Calculated properties

Task: estimate the r2SCAN+rVV10 result for a surface Ni atom (bonded to 4 Si, and to Cl and Mo of the adsorbate; 0.3 Å above the adsorbate-free surface's top heavy atom) beside intact adsorbed MoOCl4 on bare NiSi(010), in the setting Pnma, whose b is the shortest axis (coverage 0.89 per nm²) (remark: the thin slab distorts; the surface is metastable, as it has a lower form; at best metastable, as a reacted form is lower).
Answer: Ni-Si bond length (min) 2.26 Å, max. Ni-Si bond distance 2.34 Å, surface–adsorbate Ni–Cl bond length 2.23 Å and surface–adsorbate Ni–Mo bond length 2.76 Å